Calculated properties

HSE06 + SOC predicts that holes in the valence band of Ti2La2O7 (#36) has a Seebeck coefficient at 600 K and a carrier concentration of 1e+18 cm⁻³ of 771 μV/K, a Seebeck coefficient at 600 K and a carrier concentration of 1e+19 cm⁻³ of 572 μV/K, a Seebeck coefficient at 600 K and a carrier concentration of 1e+20 cm⁻³ of 374 μV/K and a Seebeck coefficient at 600 K and a carrier concentration of 1e+21 cm⁻³ of 182 μV/K.

r2SCAN+rVV10 gives r-BN (R3m) (at 600 K) a lattice thermal conductivity along the a axis of 180 W/(m K), a phonon thermal conductivity along b of 180 W/(m K) and a lattice thermal conductivity along [001] of 4.8 W/(m K).

HSE06 + SOC gives HgAg2GeSe3S (#8) an intrinsic carrier density at 600 K of 5.5e+15 cm⁻³ and an intrinsic carrier density at 900 K of 1.8e+17 cm⁻³.

HSE06 + SOC predicts that holes in the valence band of kermesite (Sb2OS2) has a maximum PF/τ at 300 K of 6.1 ×10¹⁰ W/(m K² s), a maximum PF/τ at 600 K of 11 ×10¹⁰ W/(m K² s) and a maximum PF/τ at 900 K of 14 ×10¹⁰ W/(m K² s).